Within hybrid DFT (HSE06), the (11-20) surface of YZnAsO in R-3m (9.8 Å thick layer) is found to have a surface energy of 0.79 J/m².
Within hybrid DFT (HSE06), Bi_{Hg} in AgHg2InS4 in I-42m (substituted fraction x = 1/8) is found to have a calculated widest gap near the Fermi level of 1.158 eV and a calculated gap between filled and empty levels of 0.000 eV.
Within DFT (r2SCAN), Ta_{Al}^× (site 2 of 4) in TiTaPt2Al4 in Pmm2 (supercell of 32 atoms) is found to have a density of states within about 0.4 eV of the Fermi level of 0.580 states/eV per atom.
Within hybrid DFT (HSE06), the (010) surface of Sc5Se4S in Immm (5.3 Å film) (remark: doubtful: it includes the strain energy of another functional's geometry) is found to have a surface energy of 0.30 J/m².
Within r2SCAN+SOC, Al substituting for C (site 1 of 3) in Cu2C3S3 in P-1 (1 in 12) is found to have a density of states within about 0.4 eV of the Fermi level of 0.235 states/eV per atom.
Within HISS, the (11-20) surface of ordered Hg0.2Zn0.8Se0.4Te0.6 in R3m (8.5 Å thick layer) is found to have an ionization potential of 6.05 eV.
The (010) surface of La2PdZn in P21/m (9.2 Å thick layer) was studied in DFT (r2SCAN), where its surface energy equals 0.89 J/m².
Within SevenNet-l3i5 (machine-learned potential), Ba2AuO2Br in R-3m is found to have a shear modulus (Hill average) of 11.19 GPa, a Young's modulus (Hill average) of 30.61 GPa, an elastic constant C11 of 62.70 GPa, an elastic constant C12 of 33.79 GPa, an elastic constant C13 of 25.74 GPa and an elastic constant C33 of 55.30 GPa.
Within vdW-DF, Rb2K2LiAgAs2 in P-1 (remark: doubtful) is found to have a hole mass (harmonic mean over directions) of 3.823 m_e.
Within DFT (r2SCAN), Co_{Ni} in NiSeS in P213 (substituted fraction x = 1/8) (remark: doubtful: the average over energy may be far from the value at the Fermi level itself, and can even change the other way) is found to have a density of states within about 0.4 eV of the Fermi level of 0.682 states/eV per atom.
The (010) surface of α-niobium subcarbide in Pnma (6.1 Å thick layer) was studied in DFT (r2SCAN), where its work function equals 3.40 eV.
Mo4AsP3 in Pm was studied in MACE-MPA-0 (machine-learned potential), where its volume equals 14.9 Å³ per atom.
O_{i}^× in ZnNbF6 in P312 (vs. pure elements, 24 atoms/cell) was studied in r2SCAN+D3(BJ), where its formation energy equals -4.27 eV.
The (11-20) surface of ordered Sr0.5Ca0.5AuZn in P-3m1 (6.8 Å thick layer) was studied in hybrid DFT (HSE06) (remark: doubtful), where its density of states within about 0.2 eV of the Fermi level equals 0.515 states/eV per atom.
Within DFT (LDA), a two-dimensional (2D) nanosheet of Mg2VBr6 in C2/m (1-layer-thick film) is found to have a calculated band gap of 1.03 eV.
Ca4Mg2CoRh3 in C2 was studied in DFT-PBEsol, where its formation energy equals -0.22 eV per atom.
Within DFT (LDA), Cr2ZrS4 in C2/m (remark: doubtful: it includes the strain energy of another functional's geometry) is found to have a formation energy of -1.14 eV per atom.
Cd_{Ga} in β-silver gallium oxide (substituted fraction x = 1/8) was studied in hybrid DFT (HSE06) (remark: doubtful: it includes the strain energy of another functional's geometry), where its substitution energy equals 4.70 eV.
V_{La}^× in lanthanum platinum bismuthide in P63mc (vs. pure elements, 54 atoms/cell) was studied in DFT-PBEsol, where its formation energy equals 3.32 eV.
Within DFT-PBEsol, Be8Se7O in P3m1 is found to have a mean electronic relative permittivity of 6.199, an onset of strong absorption (10 per μm) of 4.163 eV, a reflectance at 589 nm of 21.74 %, a refractive index at 589 nm of 2.747, an extinction coefficient at 589 nm of 0.015 and a refractive index at 193 nm of 2.978.
Within TM, the (100) surface of CsNa2TaS4 in I-42m (10.8 Å thick layer) is found to have an ionization potential of 5.80 eV.
The (110) surface of LaZrPd2 in P4/mmm (9.5 Å thick layer) was studied in DFT (LDA), where its work function equals 3.31 eV.
TiNb2Ge2 in P4/mbm was studied in DFT-PBEsol, where its lowest optical phonon at the zone centre (negative if imaginary) equals 107.4 cm⁻¹.
The (010) surface of Ca2PtAu in Amm2 (5.8 Å thick layer) was studied in HSE12s (remark: doubtful: it includes the strain energy of another functional's geometry), where its surface energy equals 0.92 J/m².